Calculated properties

With DFT-LDA, we obtain for a neutral Pb vacancy in PbGeO4 (Pmn21) (24-atom cell) a total spin magnetic moment of the cell of 4.003 μB and a largest local spin magnetic moment μ_spin of 0.617 μB. Calculations on Au substituting for Mg in MgZnO2 (P-4m2) (under +2% of biaxial strain in the (001) plane, 1 in 8) with GGA-PBE yield a total spin magnetic moment of the cell of 0.999 μB and a largest local spin magnetic moment μ_spin of 0.329 μB. Calculations on a neutral vacancy on the Y sublattice (site 3 of 3) in monoclinic Y₃Sc₄InN₈ (Pm) (32-atom supercell) with GGA-PBE (remark: doubtful: the moment doesn't fit the electron count, so bands are partly filled on this k-mesh) yield a total spin magnetic moment of the cell of 2.456 μB and a largest local spin magnetic moment μ_spin of 0.355 μB. Calculations on a substitutional Ge impurity at the C site in monoclinic CrHfCN (Cm) (1 in every 8 substituted) with GGA-PBE yield a total spin magnetic moment of the cell of 1.982 μB and a largest local spin magnetic moment μ_spin of 1.938 μB. Calculations on a substitutional Al impurity at the Ge site in alpha-quartz GeO₂ (doped with 16.7% aluminum) with rSCAN yield a total spin magnetic moment of the cell of 1 μB and a largest local spin magnetic moment μ_spin of 0.195 μB. With GGA-PBEsol, we obtain for a substitutional S impurity at the Br site in a sheet of LiO₄Br (1 in every 4 substituted) a total spin magnetic moment of the cell of 1 μB and a largest local spin magnetic moment μ_spin of 0.203 μB. With revPBE, we obtain for a neutral Si vacancy (site 2 of 2) in GeSi5N8 (I-4) (28-atom cell) a total spin magnetic moment of the cell of 4 μB and a largest local spin magnetic moment μ_spin of 0.540 μB. Calculations on a neutral Br vacancy in RbMgHBr2 (Pmmm) (30-atom cell) with RPBE (remark: doubtful: a missing or small moment may come from starting with too little spin, or none) yield a total spin magnetic moment of the cell of 0.000 μB and a largest local spin magnetic moment μ_spin of 0.000 μB. With r2SCAN meta-GGA, we obtain for a substitutional F impurity at the O site (site 5 of 7) in triclinic SnP₂O₇ (P1̄) (1 in every 28 substituted) a total spin magnetic moment of the cell of 1 μB and a largest local spin magnetic moment μ_spin of 0.142 μB. Calculations on Bi substituting for Si in MnSiN2 (Pna21) (1 in 8) with GGA-PBE yield a total spin magnetic moment of the cell of 1 μB and a largest local spin magnetic moment μ_spin of 4.038 μB. With GGA-PBE, we obtain for a substitutional N impurity at the O site (site 3 of 3) in orthorhombic HfO₂ (P2₁2₁2) (doped with 12.5% nitrogen) a total spin magnetic moment of the cell of 1 μB and a largest local spin magnetic moment μ_spin of 0.846 μB. Calculations on a substitutional Sb impurity at the Te site in orthorhombic ZnHgSTe (Pmm2) (1 in every 8 substituted) with DFT-LDA (remark: doubtful) yield a total spin magnetic moment of the cell of 0.243 μB and a largest local spin magnetic moment μ_spin of 0.079 μB. Calculations on a neutral vacancy on the Zn sublattice in tetragonal ZnSe (I4̄m2) (biaxial ε∥ = -1% on (001), 32 atoms/cell) with GGA-PBE (remark: doubtful: the moment doesn't fit the electron count, so bands are partly filled on this k-mesh) yield a total spin magnetic moment of the cell of 0.861 μB and a largest local spin magnetic moment μ_spin of 0.076 μB. Calculations on a substitutional Sb impurity at the Ni site in rhombohedral NiO (R3̄m) (1 in every 14 substituted) with GGA-PBE (remark: doubtful: the moment doesn't fit the electron count, so bands are partly filled on this k-mesh) yield a total spin magnetic moment of the cell of 1.647 μB and a largest local spin magnetic moment μ_spin of 1.348 μB. Calculations on a substitutional Pb impurity at the Ga site (6-fold site) in monoclinic GaAlO₃ (Cm) (1 in every 6 substituted) with GGA-PBEsol yield a total spin magnetic moment of the cell of 0.958 μB and a largest local spin magnetic moment μ_spin of 0.137 μB. Calculations on a substitutional Fe impurity at the Mo site in hexagonal MoSe₂ (P6₃/mmc) (-2% biaxial strain in the (0001) plane, 1/8 doping) with vdW-DF2 yield a total spin magnetic moment of the cell of 2 μB and a largest local spin magnetic moment μ_spin of 1.882 μB. Calculations on neutral interstitial Ta in cubic KTaO₃ (Pm3̄m) (40-atom supercell) with revPBE (remark: doubtful: the moment doesn't fit the electron count, so bands are partly filled on this k-mesh) yield a total spin magnetic moment of the cell of 1.964 μB and a largest local spin magnetic moment μ_spin of 1.119 μB. With GGA-PBE, we obtain for a substitutional Fe impurity at the Pt site in L10 PtPd (biaxial ε∥ = -0.75% on (001), 12.5% Fe) a total spin magnetic moment of the cell of 6.273 μB and a largest local spin magnetic moment μ_spin of 3.288 μB. Calculations on a neutral vacancy on the Si sublattice (site 5 of 10) in monoclinic SnGeSi₁₄ (Cm) (32-atom supercell) with DFT-LDA yield a total spin magnetic moment of the cell of 0.080 μB and a largest local spin magnetic moment μ_spin of 0.026 μB. With GGA-PBEsol, we obtain for a substitutional Hf impurity at the Ta site in orthorhombic Ta₂O₅ (Pmmn) (doped with 12.5% hafnium) (remark: doubtful: the moment doesn't fit the electron count, so bands are partly filled on this k-mesh) a total spin magnetic moment of the cell of 0.744 μB and a largest local spin magnetic moment μ_spin of 0.121 μB. With PBE+D3(BJ), we obtain for a substitutional Ga impurity at the Sn site in tetragonal SnF₄ (I4/mmm) (1 in every 5 substituted) a total spin magnetic moment of the cell of 1 μB and a largest local spin magnetic moment μ_spin of 0.223 μB. Calculations on P substituting for O (site 1 of 4) in AlTaO4 (C2/m) (1 in 24) with r2SCAN meta-GGA yield a total spin magnetic moment of the cell of 1 μB and a largest local spin magnetic moment μ_spin of 0.375 μB. With GGA-PBE, we obtain for a substitutional In impurity at the Si site in hexagonal Ge₃Si₃N₈ (P6̄) (1 in every 6 substituted) (remark: doubtful: the moment doesn't fit the electron count, so bands are partly filled on this k-mesh) a total spin magnetic moment of the cell of 0.852 μB and a largest local spin magnetic moment μ_spin of 0.068 μB. Calculations on a substitutional O impurity at the F site in elpasolite-type Cs₂AgInF₆ (doped with 16.7% oxygen) with GGA-PBEsol yield a total spin magnetic moment of the cell of 0.983 μB and a largest local spin magnetic moment μ_spin of 0.401 μB. Calculations on a substitutional P impurity at the S site (next to 3 Zr) in trigonal ZrTiS₄ (P3̄m1) (1 in every 16 substituted) with PBE+D3(BJ) (remark: doubtful) yield a total spin magnetic moment of the cell of 0.312 μB and a largest local spin magnetic moment μ_spin of 0.055 μB. With r2SCAN meta-GGA, we obtain for a substitutional F impurity at the O site (4-fold site) in monoclinic H₂FeSO₅ (C2/c) (1 in every 20 substituted) a total spin magnetic moment of the cell of 15 μB and a largest local spin magnetic moment μ_spin of 3.526 μB. With DFT-LDA, we obtain for a substitutional La impurity at the Sr site in cubic SrTiO₃ (Pm3̄m) (doped with 25% lanthanum) (remark: doubtful) a total spin magnetic moment of the cell of 0.000 μB and a largest local spin magnetic moment μ_spin of 0.000 μB. Calculations on Se substituting for P (site 1 of 2) in Al2PAs (R3m) (1 in 8) with GGA-PBEsol (remark: doubtful) yield a total spin magnetic moment of the cell of 0.334 μB and a largest local spin magnetic moment μ_spin of 0.007 μB. Calculations on N substituting for O (site 2 of 2) in ZnFe2HfO6 (R3) (1 in 24) with RPBE yield a total spin magnetic moment of the cell of 1 μB and a largest local spin magnetic moment μ_spin of 3.866 μB. Calculations on a neutral vanadium-on-Co antisite defect in cubic VCoSi (F4̄3m) (24-atom supercell) with GGA-PBE yield a total spin magnetic moment of the cell of 3.938 μB and a largest local spin magnetic moment μ_spin of 1.028 μB. With r2SCAN meta-GGA, we obtain for a neutral Ge vacancy (site 4 of 4) in GeSi3 (P3m1) (48-atom cell) (remark: doubtful: the moment doesn't fit the electron count, so bands are partly filled on this k-mesh) a total spin magnetic moment of the cell of 0.763 μB and a largest local spin magnetic moment μ_spin of 0.171 μB. With GGA-PBEsol, we obtain for a neutral vacancy on the Si sublattice (site 1 of 2) in monoclinic GeSi₃O₈ (P2/m) (48-atom supercell) (remark: doubtful: the moment doesn't fit the electron count, so bands are partly filled on this k-mesh) a total spin magnetic moment of the cell of 3.031 μB and a largest local spin magnetic moment μ_spin of 0.317 μB.